First-principles data

Task: estimate the HSE06 result for the point defect In_Mo in a sheet of molybdenum(IV) sulfide (sublattice concentration 1/12) (remark: doubtful: the step to a band edge, which was taken from another method's bands, may not hold here).
Answer: electron affinity χ 5.1 eV

Q: What does r²SCAN+D4 give for an isolated sheet of magnesium indium selenide [R3̄m] (1 layer thick)?
A: The electron affinity χ is 4.3 eV.

Task: estimate the PBE result for the (001) facet of B1 scandium(III) nitride (t_film = 6.8 Å).
Answer: electron affinity χ 3.3 eV

Q: What does HSE06@PBE give for the (110) surface of GaTaO4 [I41/amd] (9.1 Å film)?
A: The electron affinity χ is 3.7 eV.

Q: What does AM05 give for the (112̄0) facet of ordered KCl₀.₆Br₀.₄ [R3̄m] (t_film = 4.5 Å)?
A: The electron affinity χ is 0.5 eV.

Q: What does LDA give for the (001) surface of alpha-cristobalite SiO2 [P41212] (8.8 Å film)?
A: The electron affinity χ is 4.9 eV.
In experiments on SiO2 (amorphous), the electron affinity is 0.9 eV (300 K, approximate).

Task: estimate the LAK result for an isolated sheet of Cd₂AsBr [R3m] (1 layer thick) (remark: doubtful).
Answer: electron affinity χ 4.2 eV

Task: estimate the HSE06@PBE result for the (112̄0) facet of ordered AgBr₀.₅I₀.₅ [R3m] (t_film = 4.5 Å).
Answer: electron affinity χ 3.1 eV

Q: What does optB88-vdW give for an isolated sheet of 3R-molybdenum(IV) selenide (1 layer thick)?
A: The electron affinity χ is 4.2 eV.

Task: estimate the LDA result for an isolated sheet of MoSeTe [R3m] (1 layer thick) (remark: doubtful).
Answer: electron affinity χ 4.4 eV

Task: estimate the PBEsol result for the (0001) facet of alpha-quartz-type carbon dioxide (t_film = 4.6 Å).
Answer: electron affinity χ 3.9 eV

Task: estimate the PBE result for the (110) surface of zinc-blende InP [F-43m] (8.3 Å film).
Answer: electron affinity χ 3.9 eV
In experiments on the (110) surface of InP (F-43m), the electron affinity is 4.38 eV (single crystal, (110) face, photoelectric threshold minus gap).